{"compound": "hydroxylated m-ZrO₂(1̄11) with 4.5 bridging OH/nm²", "system": "reaction Ru(tmm)(CO)3 → Ru(tmm)(CO)2* + CO (Ru(tmm)(CO)3 = tricarbonyl(trimethylenemethane)ruthenium) at a full inhibitor layer of acetylacetone (enol) (bound by Hacac + OH* → C5H7O2* + H2O; 3.0 per nm²), 1.33 nm² slab cell, gas phase at 10 Pa", "method": "transition-state theory on HSE06-D3(BJ)//r²SCAN+rVV10", "remark": "not checked against measurements; from a constrained structure, not a true saddle; the final products' energy is unknown; with estimated vibrations", "log10 of the net rate per site in s⁻¹, ignoring competing reactions (150 °C)": -45.7, "log10 of the net rate per site in s⁻¹, ignoring competing reactions (250 °C)": -37.1, "log10 of the net rate per site in s⁻¹, ignoring competing reactions (350 °C)": -31.2}
{"compound": "amorphous InGaZnO₄", "system": "O atom (bonded to 3 In and 1 Ga; 3.91 Å from the defect) at an O vacancy (charge +2; the missing O was bonded to 2 In and 1 Ga; nearest metals Ga at 2.1 Å, In at 2.5 Å, In at 2.5 Å, Ga at 2.6 Å and Ga at 3.3 Å)", "method": "DFT-r2SCAN", "remark": "such values missed their lab check; a learned potential made the glass", "quadrupole coupling C_Q of ¹⁷O [MHz]": -1.47, "field-gradient asymmetry η": 0.53}
{"compound": "the aqueous cleavage of the Si-Sn bond of Si(OH)3-SnH3 (a cluster model of SiGeSn) by water", "system": "3 further explicit waters, in pure water, associative path", "method": "ωB97M-V/C-PCM//B3LYP-D4", "remark": "this method missed its lab check; the change with temperature is unreliable", "log10 of the Eyring rate per bond in s⁻¹ (80 °C, in pure water)": 2.5, "log10 of the Eyring rate per bond in s⁻¹ (160 °C, in pure water)": 2.7}
{"compound": "diamond (C)", "system": "substitutional vanadium dopant, neutral charge state, 1 unpaired electron, defect concentration 1 × 10²⁰ cm⁻³", "method": "r²SCAN + T-matrix and Boltzmann transport", "remark": "this method missed its lab check; leaves out scattering by the defect's spin or reorientation; rough, as its electronic state depends on the k-points", "reduction of the lattice thermal conductivity at 300 K [%]": 79, "added thermal resistivity at 300 K [m K/kW]": 1.6}
{"compound": "gaseous SiH2(NHMe2)", "system": "name: (dimethylamine)dihydridosilicon", "method": "CCSD(T)//ωB97X-D3(BJ)", "remark": "not checked against measurements", "vertical ionization energy [eV]": 7.38, "adiabatic ionization energy [eV]": 6.74}
{"compound": "non-crystalline In–Ga–Zn oxide with [In]:[Ga]:[Zn] = 2:2:1", "system": "O atom (bonded to 2 Ga and 1 Zn; 3.81 Å from the defect) at interstitial H (charge +1; as a hydroxyl; nearest metals Ga at 2.4 Å, In at 2.5 Å, Zn at 2.8 Å, Ga at 2.9 Å and In at 3.4 Å)", "method": "DFT-r2SCAN", "remark": "not checked against measurements; a learned potential made the glass; without the cell's charged background, about 0.2 eV higher per unit of positive charge; with the core hole its sign may differ", "initial-state O 1s binding-energy shift (relative to its element's mean in the defect-free film) [eV]": 0.03, "initial-state O 1s binding-energy shift (relative to the same atom without the defect) [eV]": 0.21}
{"compound": "the reaction AlHBr2* → AlBr2* + H* on Mo(110)", "method": "rev-vdW-DF2", "remark": "this method missed its lab check", "activation barrier from the adsorbed reactant [eV]": 0.10, "energy of the transition state relative to the gas-phase reactant [eV]": -2.82}
{"compound": "wurtzite Al₀.₇₅Sc₀.₂₅N carrying Mg on the cation sublattice at 4.17% site occupancy and O on the anion sublattice at 4.17% site occupancy", "system": "stress-free, Al₃₄Sc₁₂Mg₂N₄₆O₂ SQS supercell, one configuration, monodomain", "method": "DFT-r2SCAN", "remark": "not checked against measurements", "piezoelectric constant e33 [C/m²]": 2.26, "piezoelectric constant e31 [C/m²]": -0.73, "piezoelectric constant e15 [C/m²]": -0.27, "piezoelectric constant e31,f of a clamped film [C/m²]": -1.93}